Simulation summary

Task: estimate the r2SCAN+rVV10 result for one In atom on free-standing monolayer 1T-PtS2 with two S vacancies, one in each face and as close as they can be (remark: not checked against measurements; the empty opening is metastable).
Answer: barrier to pass through the sheet from where it lands 1.43 eV

Task: estimate the r2SCAN+rVV10 on rev-vdW-DF2 geometries result for Mg adatom on a free-standing 1H-NbS₂ monolayer with a V_S2 column vacancy (top and bottom S of the same column missing) (remark: not checked against measurements; noisy, as this method makes the sheet falsely magnetic).
Answer: barrier to pass through the sheet from where it lands 2.07 eV

Q: What does HSE06+rVV10 on r2SCAN+rVV10 geometries give for single Sc atom on defective monolayer h-BN (free-standing, single B vacancy) (remark: not checked against measurements; leaving the opening costs more)?
A: The barrier to pass through the sheet from where it lands is 2.10 eV.

Task: estimate the r2SCAN+rVV10 result for W adatom on a free-standing 1H-MoSe₂ monolayer with a V_Se2 column vacancy (top and bottom Se of the same column missing) (remark: not checked against measurements; leaving the opening costs more).
Answer: barrier to pass through the sheet from where it lands 2.35 eV

Q: What does rev-vdW-DF2 on r2SCAN+rVV10 geometries give for lone zinc adatom on suspended monolayer graphene with a subnanometre one-ring pore (six C atoms removed) whose 6 edge atoms are each capped by one fluorine atom (remark: not checked against measurements; a trap on the path costs more to leave)?
A: The barrier to pass through the sheet from where it lands is 3.53 eV.

Task: estimate the r2SCAN+rVV10 result for Cr adatom on a free-standing 1H-MoS₂ monolayer with a V_S2 column vacancy (top and bottom S of the same column missing) (remark: not checked against measurements; the top is a crossing of two electronic states; assumes that the spin changes freely).
Answer: barrier to pass through the sheet from where it lands 3.16 eV

Task: estimate the r2SCAN+rVV10 result for one Al adatom on free-standing monolayer 1H-MoS₂ with one Mo replaced by Nb (remark: not checked against measurements).
Answer: barrier to pass through the sheet from where it lands 4.96 eV

Task: estimate the HSE06+rVV10 on r2SCAN+rVV10 geometries result for isolated In atom on substrate-free 1T-PtSe₂ single layer with a cross-layer Se vacancy pair on nearest-neighbour top and bottom sites (remark: not checked against measurements; may not be converged; a trap on the path costs more to leave; leaving the opening costs more).
Answer: barrier to pass through the sheet from where it lands 0.59 eV

Task: estimate the HSE06+rVV10 on r2SCAN+rVV10 geometries result for single Co atom on unsupported 1H-phase WS₂ monolayer with one substitutional O at an upper-face S site (remark: not checked against measurements).
Answer: barrier to pass through the sheet from where it lands (from above) 3.85 eV and barrier to pass through the sheet from where it lands (from below) 4.00 eV

Task: estimate the r2SCAN+rVV10 result for isolated Ta atom on a suspended pristine 1T-HfSe₂ monolayer (remark: not checked against measurements).
Answer: barrier to pass through the sheet from where it lands 1.50 eV

Q: What does RPBE on r2SCAN+rVV10 geometries give for single Al atom on freestanding pristine monolayer 1H-WSe₂ (remark: not checked against measurements)?
A: The barrier to pass through the sheet from where it lands is 2.54 eV.

Task: estimate the rev-vdW-DF2 on r2SCAN+rVV10 geometries result for one Re atom on free-standing pristine monolayer GaS (remark: not checked against measurements; may not be converged; a trap on the path costs more to leave; the highest hop lies on one face, not in the crossing).
Answer: barrier to pass through the sheet from where it lands 0.09 eV

Task: estimate the HSE06+rVV10 on r2SCAN+rVV10 geometries result for single Al atom on defective monolayer h-BN (free-standing, single N vacancy) (remark: not checked against measurements).
Answer: barrier to pass through the sheet from where it lands (from above) 2.64 eV and barrier to pass through the sheet from where it lands (from below) 2.64 eV

Task: estimate the HSE06+rVV10 on r2SCAN+rVV10 geometries result for one titanium atom on an unsupported 1H-WSe₂ monolayer with two neighbouring columns of selenium removed (remark: not checked against measurements; assumes that the spin changes freely; leaving the opening costs more).
Answer: barrier to pass through the sheet from where it lands 1.22 eV

Q: What does HSE06+rVV10 on r2SCAN+rVV10 geometries give for one Re atom on free-standing graphene with a four-atom hole (one C and its three neighbours) whose 6 rim atoms each carry one H (remark: not checked against measurements; a trap on the path costs more to leave; assumes that the spin changes freely; leaving the opening costs more)?
A: The barrier to pass through the sheet from where it lands is 0.73 eV.

Task: estimate the HSE06+rVV10 on r2SCAN+rVV10 geometries result for single K atom on freestanding 1H-MoS₂ monolayer with two adjacent S vacancies in the top S layer (remark: not checked against measurements).
Answer: barrier to pass through the sheet from where it lands (from above) 9.20 eV and barrier to pass through the sheet from where it lands (from below) 8.90 eV

Q: What does r2SCAN+rVV10 give for Mo adatom on free-standing 1L 1H-WS₂ with a WS6 nanopore (one W and all six S bonded to it absent) (remark: not checked against measurements; the empty opening is metastable; assumes that the spin changes freely; leaving the opening costs more)?
A: The barrier to pass through the sheet from where it lands is 0.34 eV.

Q: What does rev-vdW-DF2 on r2SCAN+rVV10 geometries give for isolated Pd atom on substrate-free 1T-HfS₂ single layer with a cross-layer S vacancy pair on nearest-neighbour top and bottom sites (remark: not checked against measurements; leaving the opening costs more)?
A: The barrier to pass through the sheet from where it lands is 1.31 eV.

Q: What does rev-vdW-DF2 on r2SCAN+rVV10 geometries give for single Sn atom on freestanding GaSe monolayer with one Se vacancy in the top Se layer (remark: not checked against measurements; may not be converged; a trap on the path costs more to leave; from below, a trap on the path costs more to leave; assumes that the spin changes freely)?
A: The barrier to pass through the sheet from where it lands (from above) is 1.97 eV and the barrier to pass through the sheet from where it lands (from below) is 0.74 eV.

Task: estimate the HSE06+rVV10 on r2SCAN+rVV10 geometries result for one Ag adatom on unsupported graphene with a double vacancy whose 4 dangling bonds are each capped by one H (remark: not checked against measurements).
Answer: barrier to pass through the sheet from where it lands 2.56 eV

Q: What does r2SCAN+rVV10 give for isolated Sn atom on substrate-free 1T-ZrS₂ single layer with a cross-layer S vacancy pair on nearest-neighbour top and bottom sites (remark: not checked against measurements; may not be converged; the empty opening is metastable; assumes that the spin changes freely)?
A: The barrier to pass through the sheet from where it lands is 0.58 eV.

Task: estimate the r2SCAN+rVV10 result for one Ca atom on free-standing pristine monolayer 1T-PtS2 (remark: not checked against measurements).
Answer: barrier to pass through the sheet from where it lands 3.22 eV and barrier to pass through the sheet from its deepest site 3.39 eV

Task: estimate the HSE06+rVV10 on r2SCAN+rVV10 geometries result for one Pt atom on free-standing graphene with a single C vacancy (remark: not checked against measurements; leaving the opening costs more).
Answer: barrier to pass through the sheet from where it lands 3.33 eV

Task: estimate the RPBE on r2SCAN+rVV10 geometries result for single Co atom on unsupported 1H-phase WSe₂ monolayer with one substitutional O at an upper-face Se site (remark: not checked against measurements; assumes that the spin changes freely).
Answer: barrier to pass through the sheet from where it lands (from above) 1.48 eV, barrier to pass through the sheet from where it lands (from below) 1.87 eV and barrier to pass through the sheet from its deepest site 1.75 eV

Q: What does RPBE on r2SCAN+rVV10 geometries give for one Pd adatom on free-standing monolayer 1H-MoS₂ with a 21.8° pentagon-heptagon tilt boundary containing S-S bonds (remark: not checked against measurements; a trap on the path costs more to leave; assumes that the spin changes freely; leaving the opening costs more)?
A: The barrier to pass through the sheet from where it lands is 0.74 eV.

Task: estimate the r2SCAN+rVV10 result for one Na atom on free-standing graphene with a hexavacancy (one ring removed) (remark: not checked against measurements; the atom falls into the opening, which then holds it; leaving the opening costs more).
Answer: barrier to pass through the sheet from where it lands 0.00 eV

Q: What does rev-vdW-DF2 on r2SCAN+rVV10 geometries give for isolated Al atom on substrate-free 1T-PtSe₂ single layer with a cross-layer Se vacancy pair on nearest-neighbour top and bottom sites (remark: not checked against measurements; leaving the opening costs more)?
A: The barrier to pass through the sheet from where it lands is 0.77 eV.

Task: estimate the r2SCAN+rVV10 result for one Pb atom on free-standing pristine monolayer 1T-TiS2 (remark: not checked against measurements).
Answer: barrier to pass through the sheet from where it lands 5.05 eV

Task: estimate the RPBE on r2SCAN+rVV10 geometries result for lone iridium adatom on suspended monolayer graphene with a subnanometre one-ring pore (six C atoms removed) whose 6 edge atoms are each capped by one fluorine atom (remark: not checked against measurements; a trap on the path costs more to leave; the highest hop lies on one face, not in the crossing).
Answer: barrier to pass through the sheet from where it lands 1.55 eV

Q: What does HSE06+rVV10 on r2SCAN+rVV10 geometries give for one Fe atom adsorbed on free-standing monolayer graphene with a pentagon-heptagon grain boundary of tilt angle 21.8° (remark: not checked against measurements)?
A: The barrier to pass through the sheet from where it lands is 4.80 eV.

Q: What does rev-vdW-DF2 on r2SCAN+rVV10 geometries give for one iridium atom on an unsupported 1H-phase MoTe₂ monolayer with one tellurium vacancy on the upper side (remark: not checked against measurements)?
A: The barrier to pass through the sheet from where it lands (from above) is 3.15 eV and the barrier to pass through the sheet from where it lands (from below) is 0.05 eV.

Task: estimate the rev-vdW-DF2 on r2SCAN+rVV10 geometries result for Ni adatom on free-standing 1H-MoS₂ monolayer with a Mo monovacancy (remark: not checked against measurements; leaving the opening costs more).
Answer: barrier to pass through the sheet from where it lands 0.13 eV